Simulation summary

At the HSE06 hybrid DFT level, orthorhombic LiSiNO (space group Pmmn) (remark: doubtful) shows a hole effective mass (harmonic mean over directions) of 0.671 mₑ.

At the GGA-PBEsol level, Li2Cd2BrCl5 (space group P1) shows a hole effective mass (harmonic mean over directions) of 1.867 mₑ, a Hill shear modulus of 13.44 GPa, an E_VRH of 35.59 GPa, a Poisson's ratio (Voigt–Reuss–Hill average) of 0.324 and a polycrystalline longitudinal sound velocity of 3.697 km s⁻¹.

According to optB88-vdW, monoclinic GeIBr₂ (space group C2/m) has a hole effective mass (harmonic mean over directions) of 2.290 mₑ.

At the TASK level, Al2TeSe4 (space group I4/m) shows a hole effective mass (harmonic mean over directions) of 1.105 mₑ.

At the r2SCAN+rVV10 level, trigonal ZrPt₃S₈ (space group P3̄m1) shows a hole effective mass (harmonic mean over directions) of 1.446 mₑ.

At the GGA-PBEsol level, cubic YAlF₆ (space group Fm3̄m) (remark: doubtful) shows a hole effective mass (harmonic mean over directions) of 3.779 mₑ.

At the AM05 level, Cs2TaNbO6 (space group Imm2) shows a hole effective mass (harmonic mean over directions) of 3.944 mₑ.

At the r2SCAN meta-GGA level, BaMgSe2 (space group Cmcm) shows a hole effective mass (harmonic mean over directions) of 0.626 mₑ.

At the r2SCAN meta-GGA level, NaScAg2Cl6 (space group R3) (remark: doubtful) shows a hole effective mass (harmonic mean over directions) of 2.975 mₑ.

According to GGA-PBEsol, tetragonal ordered Cs₀.₅Rb₀.₅F (space group P4/mmm) (remark: doubtful) has a hole effective mass (harmonic mean over directions) of 2.168 mₑ.

According to GGA-PBEsol, orthorhombic Sr₂Y₃ScO₈ (space group Pmn2₁) has a hole effective mass (harmonic mean over directions) of 2.686 mₑ, a Hill shear modulus of 69.11 GPa, an E_VRH of 174.7 GPa, a maximum phonon frequency at Γ (simulation cell) of 600.3 cm⁻¹, an enthalpy of mixing ΔH_mix from the Pnma end members SrY₂O₄ and SrSc₂O₄ of 8.039 meV atom⁻¹ and a Poisson's ratio (Voigt–Reuss–Hill average) of 0.264.

At the AM05 level, tetragonal CsTl₂NbTe₄ (space group I4̄2m) shows a hole effective mass (harmonic mean over directions) of 0.504 mₑ.

According to mBJ, cubic perovskite BaSiO3 (space group Pm-3m) (remark: doubtful) has a hole effective mass (harmonic mean over directions) of 0.745 mₑ.

According to DFT-LDA, orthorhombic MgCd₂HgS₄ (space group Amm2) has a hole effective mass (harmonic mean over directions) of 0.270 mₑ.

At the revTPSS level, tetragonal Pb₅SSe₃Te (space group I4mm) shows a hole effective mass (harmonic mean over directions) of 0.361 mₑ.

At the r2SCAN meta-GGA level, orthorhombic Fr₂CuAgTiSe₄ (space group C222) shows a hole effective mass (harmonic mean over directions) of 0.875 mₑ.

According to r2SCAN meta-GGA, rhombohedral MgAl₂B₂O₇ (space group R32) (remark: doubtful) has a hole effective mass (harmonic mean over directions) of 3.689 mₑ.

According to PBEsol+D3(BJ), orthorhombic Be₂Cd₂STe₃ (space group Pmm2) has a hole effective mass (harmonic mean over directions) of 0.258 mₑ.

At the r2SCAN meta-GGA level, rhombohedral NaAuICl (space group R3m) shows a hole effective mass (harmonic mean over directions) of 1.173 mₑ.

At the r2SCAN meta-GGA level, Pb2MgS2Se (space group P-3m1) shows a hole effective mass (harmonic mean over directions) of 0.256 mₑ.

At the GGA-PBEsol level, SrSn2Se3 (space group P-3m1) (remark: doubtful: the gap is so narrow that the bands may be inverted) shows a hole effective mass (harmonic mean over directions) of 0.179 mₑ.

According to rMS-RPBEl, rhombohedral CsK₂BiF₆ (space group R3) (remark: doubtful) has a hole effective mass (harmonic mean over directions) of 5.048 mₑ.

According to r2SCAN meta-GGA, triclinic BaAu₂SiO₃Se (space group P1) has a hole effective mass (harmonic mean over directions) of 0.651 mₑ.

At the GGA-PBEsol level, monoclinic Lu₂HfZrN₂O₄ (space group C2) shows a hole effective mass (harmonic mean over directions) of 1.023 mₑ, a Hill shear modulus of 85.39 GPa, an E_VRH of 219.3 GPa, a Poisson's ratio (Voigt–Reuss–Hill average) of 0.284 and a polycrystalline longitudinal sound velocity of 5.518 km s⁻¹.

At the GGA-PBEsol level, tetragonal BaSO₄ (space group I4₁/amd) (remark: doubtful) shows a hole effective mass (harmonic mean over directions) of 5.333 mₑ.

According to GGA-PBEsol, Ti2Pd2GeSi (space group R3m) has a hole effective mass (harmonic mean over directions) of 0.877 mₑ, a Hill shear modulus of 58.66 GPa, an E_VRH of 156.2 GPa, an elastic constant C11 of 247.8 GPa and an elastic constant C12 of 115.3 GPa.

According to TASK, SrBePH (space group P3m1) has a hole effective mass (harmonic mean over directions) of 0.940 mₑ.

At the r2SCAN meta-GGA level, trigonal BaBiAsO₆ (space group P312) (remark: doubtful) shows a hole effective mass (harmonic mean over directions) of 5.720 mₑ.

According to r2SCAN meta-GGA, CaBi2S4 (space group Cmcm) has a hole effective mass (harmonic mean over directions) of 0.632 mₑ.

According to MS1, Rb2PdH6 (space group Fm-3m) (remark: doubtful) has a hole effective mass (harmonic mean over directions) of 4.671 mₑ.

At the DFT-LDA level, rhombohedral Au₂SnGeBr₆ (space group R3̄) shows a hole effective mass (harmonic mean over directions) of 0.233 mₑ.

According to TASK, monoclinic MgCdSeS (space group Cc) has a hole effective mass (harmonic mean over directions) of 0.695 mₑ.